First-principles data

| compound | space group | system | functional | D(E) averaged from about 0.4 eV below to about 0.4 eV above E_F [states/eV per atom] |
|---|---|---|---|---|
| orthorhombic TiPtSi | Pnma | keeping the TiNiSi lattice | PBEsol | 0.345 |